[DFT (PBEsol)] orthorhombic Ga6N3P2As in C222: shear modulus (Hill average) = 67.45 GPa, Young's modulus (Hill average) = 170.0 GPa, Poisson's ratio (Hill average) = 0.260, Vickers hardness (empirical estimate) = 10.19 GPa
[EAM (force field)] monoclinic Co6NiAgCu4 in Cm: shear modulus (Hill average) = 48.91 GPa, Young's modulus (Hill average) = 130.4 GPa, highest zone-centre vibration of the computed cell = 291.8 cm⁻¹, energy of mixing from Co3AgCu2 and Co3NiCu2 in the Amm2 structure = 13.31 meV/atom, Poisson's ratio (Hill average) = 0.334, longitudinal speed of sound in a polycrystal = 4.673 km/s
[SevenNet-l3i5 (machine-learned potential)] Pd4Te in P-421c: shear modulus (Hill average) = 23.15 GPa, Young's modulus (Hill average) = 65.18 GPa, elastic constant C11 = 148.7 GPa, elastic constant C12 = 102.1 GPa, elastic constant C13 = 108.0 GPa, elastic constant C33 = 131.4 GPa
[DFT (PBEsol)] monoclinic LaGaSe2 in Pm: shear modulus (Hill average) = 39.64 GPa, Young's modulus (Hill average) = 99.06 GPa, Poisson's ratio (Hill average) = 0.249